First-principles data

Compound & System & Method & Remark & Result \\
\hline
a-Si$_3$N$_4$ with 4.3 NH$_2$/nm² and 4.3 NH/nm² & tris(acetylacetonato)rhodium adsorbed, in-plane cell area 2.33 nm² & transition-state theory on HSE06-D3(BJ)//r2SCAN+rVV10 & not checked against measurements; one patch of a glass that a learned potential made; the slab has a lower form & activation energy of non-dissociative desorption at 250 °C (Arrhenius) 1.11 eV; 150 °C rate constant for desorption as the intact molecule, as log10(k/s⁻¹) 6.0; 250 °C rate constant for desorption as the intact molecule, as log10(k/s⁻¹) 8.6; 350 °C rate constant for desorption as the intact molecule, as log10(k/s⁻¹) 10.3; 450 °C rate constant for desorption as the intact molecule, as log10(k/s⁻¹) 11.5 \\
ruthenium (0001) with 100% of its fcc hollows filled by adsorbed H & methoxo(methyl)bis(methylcyclopentadienyl)hafnium adsorbed, in-plane cell area 1.01 nm² & transition-state theory on r2SCAN+rVV10 & not checked against measurements; another reaction may be faster; crowded by its periodic images & activation energy of non-dissociative desorption at 250 °C (Arrhenius) 0.82 eV; log10(ν$_{des}$ / s⁻¹) for desorption of the intact molecule at 250 °C 18.6; 150 °C rate constant for desorption as the intact molecule, as log10(k/s⁻¹) 8.8; 250 °C rate constant for desorption as the intact molecule, as log10(k/s⁻¹) 10.7; 350 °C rate constant for desorption as the intact molecule, as log10(k/s⁻¹) 12.0; 450 °C rate constant for desorption as the intact molecule, as log10(k/s⁻¹) 12.9 \\
pristine TiN(100) & (cyclopentadienyl)indium adsorbed on a full inhibitor layer of aniline (bound by aniline → C6H6N* + ½ H2; 4.5 per nm²), less one molecule per cell,, in-plane cell area 1.78 nm² & transition-state theory on r2SCAN+rVV10 & not checked against measurements; its electronic state is in doubt; with estimated vibrations & activation energy of non-dissociative desorption at 250 °C (Arrhenius) 0.41 eV; log10(ν$_{des}$ / s⁻¹) for desorption of the intact molecule at 250 °C 16.1; 150 °C rate constant for desorption as the intact molecule, as log10(k/s⁻¹) 11.2; 250 °C rate constant for desorption as the intact molecule, as log10(k/s⁻¹) 12.2; 350 °C rate constant for desorption as the intact molecule, as log10(k/s⁻¹) 12.8 \\
clean (111) surface of copper & HfCl4 adsorbed on a full inhibitor layer of isopropanol (bound by iPrOH → C3H7O* + ½ H2; 3.4 per nm²), less one molecule per cell,, in-plane cell area 1.48 nm² & transition-state theory on optB88-vdW//r2SCAN+rVV10 & not checked against measurements; with estimated vibrations & activation energy of non-dissociative desorption at 250 °C (Arrhenius) 0.74 eV; 150 °C rate constant for desorption as the intact molecule, as log10(k/s⁻¹) 8.0; 250 °C rate constant for desorption as the intact molecule, as log10(k/s⁻¹) 9.7; 350 °C rate constant for desorption as the intact molecule, as log10(k/s⁻¹) 10.8 \\
bare tetragonal W$_2$N(001) (β-Mo$_2$N structure type) & tetrakis(dimethylamido)hafnium adsorbed, in-plane cell area 1.46 nm² & transition-state theory on rev-vdW-DF2//r2SCAN+rVV10 & not checked against measurements; its electronic state is in doubt; the slab has a lower form & activation energy of non-dissociative desorption at 250 °C (Arrhenius) 4.01 eV; 150 °C rate constant for desorption as the intact molecule, as log10(k/s⁻¹) -23.1; 250 °C rate constant for desorption as the intact molecule, as log10(k/s⁻¹) -14.0; 350 °C rate constant for desorption as the intact molecule, as log10(k/s⁻¹) -7.8; 450 °C rate constant for desorption as the intact molecule, as log10(k/s⁻¹) -3.4 \\
bare W(110) & HfCl4 adsorbed on a full inhibitor layer of imidazole (bound by imidazole → C3H3N2* + ½ H2; 6.1 per nm²), 1.48 nm² cell & transition-state theory on r2SCAN+rVV10 & not checked against measurements; with estimated vibrations & activation energy of non-dissociative desorption at 250 °C (Arrhenius) 1.09 eV; log10(ν$_{des}$ / s⁻¹) for desorption of the intact molecule at 250 °C 18.3; 150 °C rate constant for desorption as the intact molecule, as log10(k/s⁻¹) 5.3; 250 °C rate constant for desorption as the intact molecule, as log10(k/s⁻¹) 7.8; 350 °C rate constant for desorption as the intact molecule, as log10(k/s⁻¹) 9.5 \\
clean (110) surface of molybdenum & MoCl5 adsorbed on a full inhibitor layer of iodoethane (bound by EtI → C2H5* + I*; 2.6 per nm²), in-plane cell area 1.54 nm² & transition-state theory on r2SCAN+rVV10 & not checked against measurements; the inhibitors move aside, over an unknown barrier; with estimated vibrations & activation energy of non-dissociative desorption at 400 °C (Arrhenius) 4.01 eV; log10(ν$_{des}$ / s⁻¹) for desorption of the intact molecule at 400 °C 18.1; 250 °C rate constant for desorption as the intact molecule, as log10(k/s⁻¹) -20.6; 400 °C rate constant for desorption as the intact molecule, as log10(k/s⁻¹) -11.9; 550 °C rate constant for desorption as the intact molecule, as log10(k/s⁻¹) -6.5 \\
amorphous Al$_2$O$_3$ with a surface F density of 7.2 nm⁻² & tetrakis(tert-butoxo)hafnium adsorbed, in-plane cell area 2.22 nm² & transition-state theory on HSE06-D3(BJ)//r2SCAN+rVV10 & not checked against measurements; includes a rearrangement of the surface; one patch of a glass that a learned potential made; the slab has a lower form & activation energy of non-dissociative desorption at 250 °C (Arrhenius) 2.59 eV; 150 °C rate constant for desorption as the intact molecule, as log10(k/s⁻¹) -7.3; 250 °C rate constant for desorption as the intact molecule, as log10(k/s⁻¹) -1.3; 350 °C rate constant for desorption as the intact molecule, as log10(k/s⁻¹) 2.7; 450 °C rate constant for desorption as the intact molecule, as log10(k/s⁻¹) 5.5 \\
clean (0001) surface of cobalt & tricarbonyl(cycloheptatriene)molybdenum adsorbed, in-plane cell area 0.84 nm² & transition-state theory on rev-vdW-DF2//r2SCAN+rVV10 & this method missed its lab check on desorption & activation energy of non-dissociative desorption at 250 °C (Arrhenius) 2.64 eV; 150 °C rate constant for desorption as the intact molecule, as log10(k/s⁻¹) -10.8; 250 °C rate constant for desorption as the intact molecule, as log10(k/s⁻¹) -4.8; 350 °C rate constant for desorption as the intact molecule, as log10(k/s⁻¹) -0.7; 450 °C rate constant for desorption as the intact molecule, as log10(k/s⁻¹) 2.2 \\
a-HfO$_2$ with an OH site density of 6.7 sites/nm² & ZrCl4 adsorbed on a full inhibitor layer of (dimethylamino)trimethylsilane (bound by SiMe3(NMe2) + H* → SiC3H9* + C2H7N; 2.5 per nm²), less one molecule per cell,, in-plane cell area 1.19 nm² & transition-state theory on rev-vdW-DF2//r2SCAN+rVV10 & not checked against measurements; one patch of a glass that a learned potential made; with estimated vibrations & activation energy of non-dissociative desorption at 250 °C (Arrhenius) 1.79 eV; 150 °C rate constant for desorption as the intact molecule, as log10(k/s⁻¹) -2.3; 250 °C rate constant for desorption as the intact molecule, as log10(k/s⁻¹) 1.8; 350 °C rate constant for desorption as the intact molecule, as log10(k/s⁻¹) 4.6 \\
hydroxylated monoclinic ZrO2(-111), with 4.5 bridging OH per nm² & H2O adsorbed on a full inhibitor layer of ethanol (bound by EtOH + OH* → C2H5O* + H2O; 4.5 per nm²), 1.33 nm² cell & transition-state theory on rev-vdW-DF2//r2SCAN+rVV10 & r2SCAN+rVV10 missed its lab check on layers' densities and losses & activation energy of non-dissociative desorption at 250 °C (Arrhenius) 1.02 eV; 150 °C rate constant for desorption as the intact molecule, as log10(k/s⁻¹) 4.8; 250 °C rate constant for desorption as the intact molecule, as log10(k/s⁻¹) 7.1; 350 °C rate constant for desorption as the intact molecule, as log10(k/s⁻¹) 8.7; 450 °C rate constant for desorption as the intact molecule, as log10(k/s⁻¹) 9.8 \\
bare CoSi$_2$(111) slab with a Si-Co-Si top trilayer & HfCl4 adsorbed on a full inhibitor layer of aniline (bound by aniline → C6H6N* + H*; 3.6 per nm²), less one molecule per cell,, in-plane cell area 1.10 nm² & transition-state theory on r2SCAN+rVV10 & not checked against measurements; with estimated vibrations & activation energy of non-dissociative desorption at 250 °C (Arrhenius) 1.20 eV; log10(ν$_{des}$ / s⁻¹) for desorption of the intact molecule at 250 °C 16.9; 150 °C rate constant for desorption as the intact molecule, as log10(k/s⁻¹) 2.6; 250 °C rate constant for desorption as the intact molecule, as log10(k/s⁻¹) 5.4; 350 °C rate constant for desorption as the intact molecule, as log10(k/s⁻¹) 7.2 \\
clean tungsten-terminated WC(0001) & tricarbonyl(2,3-dimethylbutadiene)ruthenium adsorbed, in-plane cell area 0.88 nm² & transition-state theory on rev-vdW-DF2//r2SCAN+rVV10 & not checked against measurements & activation energy of non-dissociative desorption at 250 °C (Arrhenius) 5.16 eV; 150 °C rate constant for desorption as the intact molecule, as log10(k/s⁻¹) -39.7; 250 °C rate constant for desorption as the intact molecule, as log10(k/s⁻¹) -28.0; 350 °C rate constant for desorption as the intact molecule, as log10(k/s⁻¹) -20.0; 450 °C rate constant for desorption as the intact molecule, as log10(k/s⁻¹) -14.3 \\
hydroxylated (0001) surface of wurtzite ZnO with 5.6 bridging OH groups per nm² & tricarbonyl(2,3-dimethylbutadiene)ruthenium adsorbed, in-plane cell area 1.08 nm² & transition-state theory on optB88-vdW//r2SCAN+rVV10 & not checked against measurements; a lower, reacted state exists; the polar slab has an unscreened field & activation energy of non-dissociative desorption at 250 °C (Arrhenius) 0.76 eV; 150 °C rate constant for desorption as the intact molecule, as log10(k/s⁻¹) 8.9; 250 °C rate constant for desorption as the intact molecule, as log10(k/s⁻¹) 10.6; 350 °C rate constant for desorption as the intact molecule, as log10(k/s⁻¹) 11.8; 450 °C rate constant for desorption as the intact molecule, as log10(k/s⁻¹) 12.6 \\
alpha-cristobalite SiO$_2$(101) with 4.9 surface Si-H sites/nm² & RuO4 adsorbed, in-plane cell area 1.63 nm² & transition-state theory on optB88-vdW//r2SCAN+rVV10 & not checked against measurements; a lower, reacted state exists & activation energy of non-dissociative desorption at 250 °C (Arrhenius) 0.25 eV; 150 °C rate constant for desorption as the intact molecule, as log10(k/s⁻¹) 11.9; 250 °C rate constant for desorption as the intact molecule, as log10(k/s⁻¹) 12.5; 350 °C rate constant for desorption as the intact molecule, as log10(k/s⁻¹) 12.9; 450 °C rate constant for desorption as the intact molecule, as log10(k/s⁻¹) 13.2 \\
clean (110) surface of tantalum & (dimethylamino)trimethylsilane adsorbed, in-plane cell area 1.23 nm² & transition-state theory on optB88-vdW//r2SCAN+rVV10 & not checked against measurements & activation energy of non-dissociative desorption at 250 °C (Arrhenius) 0.97 eV; 150 °C rate constant for desorption as the intact molecule, as log10(k/s⁻¹) 6.8; 250 °C rate constant for desorption as the intact molecule, as log10(k/s⁻¹) 9.1; 350 °C rate constant for desorption as the intact molecule, as log10(k/s⁻¹) 10.5; 450 °C rate constant for desorption as the intact molecule, as log10(k/s⁻¹) 11.6 \\
wurtzite CoO(0001) with 5.7 bridging OH per nm² (a model of cobalt's native oxide) & (1-ethyl-1,4-cyclohexadiene)(ethylbenzene)ruthenium adsorbed, 1.40 nm² cell & transition-state theory on r2SCAN+rVV10 & not checked against measurements; crowded by its periodic images & activation energy of non-dissociative desorption at 250 °C (Arrhenius) 0.96 eV; log10(ν$_{des}$ / s⁻¹) for desorption of the intact molecule at 250 °C 18.4; 150 °C rate constant for desorption as the intact molecule, as log10(k/s⁻¹) 6.9; 250 °C rate constant for desorption as the intact molecule, as log10(k/s⁻¹) 9.2; 350 °C rate constant for desorption as the intact molecule, as log10(k/s⁻¹) 10.6; 450 °C rate constant for desorption as the intact molecule, as log10(k/s⁻¹) 11.7 \\
bare C54-TiSi2(001) & MoO2Cl2 adsorbed on a full inhibitor layer of bis(dimethylamino)dimethylsilane (bound by SiMe2(NMe2)2 → SiC4H12N* + C2H6N*; 1.3 per nm²), less one molecule per cell,, 1.57 nm² cell & transition-state theory on rev-vdW-DF2//r2SCAN+rVV10 & not checked against measurements; its electronic state is in doubt; the slab has a lower form; with estimated vibrations & activation energy of non-dissociative desorption at 400 °C (Arrhenius) 4.61 eV; 250 °C rate constant for desorption as the intact molecule, as log10(k/s⁻¹) -26.5; 400 °C rate constant for desorption as the intact molecule, as log10(k/s⁻¹) -16.6; 550 °C rate constant for desorption as the intact molecule, as log10(k/s⁻¹) -10.3 \\
pristine NiAl(110) & tetrakis(tert-butoxo)hafnium adsorbed, in-plane cell area 0.92 nm² & transition-state theory on optB88-vdW//r2SCAN+rVV10 & not checked against measurements; crowded by its periodic images & activation energy of non-dissociative desorption at 250 °C (Arrhenius) 1.98 eV; 150 °C rate constant for desorption as the intact molecule, as log10(k/s⁻¹) 0.5; 250 °C rate constant for desorption as the intact molecule, as log10(k/s⁻¹) 5.1; 350 °C rate constant for desorption as the intact molecule, as log10(k/s⁻¹) 8.1; 450 °C rate constant for desorption as the intact molecule, as log10(k/s⁻¹) 10.3 \\
H–Si(110) (every top-layer Si singly H-terminated) & MoCl5 adsorbed, in-plane cell area 1.25 nm² & transition-state theory on HSE06-D3(BJ)//r2SCAN+rVV10 & not checked against measurements; its electronic state is in doubt & activation energy of non-dissociative desorption at 250 °C (Arrhenius) 0.51 eV; 150 °C rate constant for desorption as the intact molecule, as log10(k/s⁻¹) 10.6; 250 °C rate constant for desorption as the intact molecule, as log10(k/s⁻¹) 11.7; 350 °C rate constant for desorption as the intact molecule, as log10(k/s⁻¹) 12.5; 450 °C rate constant for desorption as the intact molecule, as log10(k/s⁻¹) 13.0 \\
hydroxylated hexagonal La$_2$O$_3$(0001) (10.0 OH/nm²) & HfCl4 adsorbed on a full inhibitor layer of butanethiol (bound by BuSH + OH* → C4H9S* + H2O; 5.8 per nm²), less one molecule per cell,, in-plane cell area 1.20 nm² & transition-state theory on r2SCAN+rVV10 & not checked against measurements; the slab has a lower form; the surface has many forms, and lower ones may exist; with estimated vibrations & activation energy of non-dissociative desorption at 250 °C (Arrhenius) 0.45 eV; log10(ν$_{des}$ / s⁻¹) for desorption of the intact molecule at 250 °C 16.5; 150 °C rate constant for desorption as the intact molecule, as log10(k/s⁻¹) 11.1; 250 °C rate constant for desorption as the intact molecule, as log10(k/s⁻¹) 12.2; 350 °C rate constant for desorption as the intact molecule, as log10(k/s⁻¹) 12.9 \\
θ-TaN(0001) slab with a complete layer of NH sitting where the next N atoms would be & tetrakis(dimethylamido)hafnium adsorbed, in-plane cell area 0.89 nm² & transition-state theory on r2SCAN+rVV10 & not checked against measurements; a structure isn't fully relaxed & activation energy of non-dissociative desorption at 250 °C (Arrhenius) 0.87 eV; log10(ν$_{des}$ / s⁻¹) for desorption of the intact molecule at 250 °C 19.5; 150 °C rate constant for desorption as the intact molecule, as log10(k/s⁻¹) 9.1; 250 °C rate constant for desorption as the intact molecule, as log10(k/s⁻¹) 11.2; 350 °C rate constant for desorption as the intact molecule, as log10(k/s⁻¹) 12.5 \\
a-InGaZnO$_4$ with an OH site density of 6.9 sites/nm² & (cyclopentadienyl)tris(dimethylamido)hafnium adsorbed, in-plane cell area 1.16 nm² & transition-state theory on rev-vdW-DF2//r2SCAN+rVV10 & not checked against measurements; one patch of a glass that a learned potential made; the slab has a lower form & activation energy of non-dissociative desorption at 250 °C (Arrhenius) 2.02 eV; 150 °C rate constant for desorption as the intact molecule, as log10(k/s⁻¹) -1.2; 250 °C rate constant for desorption as the intact molecule, as log10(k/s⁻¹) 3.4; 350 °C rate constant for desorption as the intact molecule, as log10(k/s⁻¹) 6.5; 450 °C rate constant for desorption as the intact molecule, as log10(k/s⁻¹) 8.7 \\
amorphous MoO$_3$ with 4.1 OH/nm² (model of the native oxide on Mo) & MoO2Cl2 adsorbed on a full inhibitor layer of acetic acid (bound by AcOH + OH* → C2H3O2* + H2O; 4.1 per nm²), in-plane cell area 1.46 nm² & transition-state theory on HSE06-D3(BJ)//r2SCAN+rVV10 & not checked against measurements; a structure isn't fully relaxed; one patch of a glass that a learned potential made; the reference layer relaxed to a lower form; with estimated vibrations & activation energy of non-dissociative desorption at 400 °C (Arrhenius) 0.73 eV; 250 °C rate constant for desorption as the intact molecule, as log10(k/s⁻¹) 11.1; 400 °C rate constant for desorption as the intact molecule, as log10(k/s⁻¹) 12.7 \\